DFT results

crystal & space group & method & enthalpy of formation [eV per atom] \\
\hline
SrMgBiH & P3m1 & PBEsol & -0.58 \\
Ca$_2$SbCl & R$\bar{3}$m & r2SCAN+rVV10 & -1.74 \\
HgZn$_2$S$_3$ & Cc & r2SCAN+rVV10 & -0.71 \\
MgNiSb & Pnma & r2SCAN & -0.39 \\
La$_2$AgSeBr$_5$ & Pm & r2SCAN & -1.89 \\
Hf$_3$B$_2$N$_2$ & P$\bar{6}$m2 & r2SCAN & -1.50 \\
RbCu$_3$S$_2$ & C2/m & r2SCAN+rVV10 & -0.57 \\
PtGeSe & Pmn2$_1$ & r2SCAN & -0.58 \\
PtCuSi & Pnma & r2SCAN & -0.39 \\
NiAs-type rhodium monotelluride & - & r2SCAN & -0.34 \\
V2ZnB2 & No. 65 & r2SCAN & -0.55 \\
Cu9S5 & R-3m & r2SCAN+rVV10 & -0.17 \\
K$_2$PtO & P4/mmm & HSE06 & -0.63 \\
Pd$_5$Hg$_2$Pb & P4/mmm & r2SCAN & -0.26 \\
CsIF & I4/mmm & r2SCAN & -1.94 \\
Sb3AsO2S4 & P21 & r2SCAN+D4 & -0.62 \\
Ga$_2$Al$_7$ & Cmmm & r2SCAN & 0.03 \\
La$_2$CdO$_2$Se$_2$ & P4$_2$/nmc & r2SCAN & -2.66 \\
VRe2 & P-3m1 & r2SCAN & -0.22 \\
Zn$_2$NF (zinc nitride fluoride) & P4$_1$2$_1$2 & r2SCAN+rVV10 & -1.02 \\
Y$_4$N$_2$S$_3$ & C2/m & r2SCAN & -2.24 \\
Li2CaSi3 & Cmcm & PBEsol & -0.32 \\
LiVPO$_4$ & Pnma & r2SCAN+U & -2.54 \\
W$_2$Se$_3$S & P$\bar{6}$m2 & r2SCAN+D4 & -0.67 \\
ErMgTl & P-62m & r2SCAN & -0.41 \\
TaNbS$_8$ & Cc & r2SCAN & -0.74 \\
Cu$_2$HgI$_4$ (cuprous mercuric iodide) & P$\bar{4}$m2 & r2SCAN & -0.25 \\
KSbTe & P4/nmm & r2SCAN+rVV10 & -0.41 \\
RaSrSi & Pnma & LAK & -0.30 \\
LuRhCd$_4$ & F$\bar{4}$3m & r2SCAN & -0.16 \\
NaSi$_2$BO$_6$ & P4$_3$ & r2SCAN & -2.79 \\
Hf(CN$_2$)$_2$ (hafnium carbodiimide) & P2/c & r2SCAN+rVV10 & -0.58 \\